Formula, System, Method, Remark, "log10 of the surface reaction rate constant relative to the adsorbed state, k in s⁻¹, T = 250 °C"
amorphous SiO2 with 4.1×10¹⁴ OH/cm², "reaction [C4H12NSi]* + Mo(cht)(CO)3 → [C4H12NSi]Mo(cht)(CO)2* + CO (Mo(cht)(CO)3 = tricarbonyl(cycloheptatriene)molybdenum) at a full inhibitor layer of bis(dimethylamino)dimethylsilane (bound by SiMe2(NMe2)2 + H* → SiC4H12N* + C2H7N; 2.1 per nm²), less one molecule per cell,, in-plane cell area 1.45 nm², pressure of the gas 10 Pa", transition-state theory on ωB97M-V//r2SCAN+rVV10, "not checked against measurements; a lower path may exist; from a constrained structure, not a true saddle; one patch of a glass that a learned potential made; the constraint may raise the top; the reference layer relaxed to a lower form; the slab has a lower form; with estimated vibrations", -4.9
amorphous HfO2 with 6.7×10¹⁴ OH/cm², "reaction O-H* + AlMe2(OiPr) → O-AlMe(OiPr)* + CH4 (AlMe2(OiPr) = isopropoxodimethylaluminium), in-plane cell area 1.19 nm², pressure of the gas 10 Pa", transition-state theory on HSE06-D3(BJ)//r2SCAN+rVV10, r2SCAN+rVV10 missed its lab check on sticking probabilities; includes a rearrangement of the surface; one patch of a glass that a learned potential made; with estimated vibrations, 3.5
amorphous Si3N4 with 4.3 NH2 and 4.3 NH per nm², "reaction RuO4 → RuO4* (in which the surface's Si-N bond parts) at a full inhibitor layer of pivalic acid (bound by tBuCOOH + NH2* → C5H9O2* + NH3; 3.4 per nm²), less one molecule per cell,, 1.16 nm² cell, gas at 10 Pa", transition-state theory on rev-vdW-DF2//r2SCAN+rVV10, "not checked against measurements; from a constrained structure, not a true saddle; its edge-sharing tetrahedra may be unusually reactive; one patch of a glass that a learned potential made; the slab has a lower form; with estimated vibrations", -50.5
amorphous Al2O3 with 7.2 OH per nm², "reaction [C2H3O2]* + Ru(EtCp)2 → EtCp* + [C2H3O2]Ru(EtCp)* (Ru(EtCp)2 = bis(ethylcyclopentadienyl)ruthenium) at a full inhibitor layer of acetic acid (bound by AcOH + OH* → C2H3O2* + H2O; 5.4 per nm²), less one molecule per cell,, 1.11 nm² cell, gas at 10 Pa", transition-state theory on ωB97M-V//r2SCAN+rVV10, "not checked against measurements; from a constrained structure, not a true saddle; one patch of a glass that a learned potential made; the reference layer relaxed to a lower form; the slab has a lower form; with estimated vibrations", -30.9